MoSi2-type Ti2Pd [I4/mmm]
functional: PBEsol
DOS within ~0.4 eV of EF: 0.757 states/eV per atom

In3AlAsSb3 [P3m1], neutral In-on-Sb antisite (site 3 of 3), 32-atom cell
functional: r²SCAN+SOC
DOS within ~0.4 eV of EF: 0.136 states/eV per atom

FeMnNi3 [Imm2]
functional: r²SCAN
remark: doubtful: it relaxed to a cell whose proportions differ from the given one's by over 8%
DOS within ~0.4 eV of EF: 0.593 states/eV per atom
electron spin polarization in an energy window around EF: -49.23 %
maximum site-projected spin moment: 3.669 μ_B

Ca3Mg3In8 [C2/m], neutral Ca vacancy (17-fold site), 28-atom cell
functional: PBEsol
DOS within ~0.4 eV of EF: 0.360 states/eV per atom

RbFe2Te3 [Cmcm]
functional: LDA
DOS within ~0.4 eV of EF: 0.850 states/eV per atom
maximum site-projected spin moment: 2.262 μ_B

Mo2AlC [R3m], point defect Ta_Mo (site 2 of 2), 1 in 14
functional: PBEsol
DOS within ~0.4 eV of EF: 0.568 states/eV per atom

epsilon-Ti2N, point defect Ce_Ti, 6.25% Ce
functional: TM
DOS within ~0.4 eV of EF: 0.682 states/eV per atom

NbRu2RhAl2 [P4mm], point defect Co_Ru (14-fold site), 1 in 8
functional: AM05
DOS within ~0.4 eV of EF: 0.561 states/eV per atom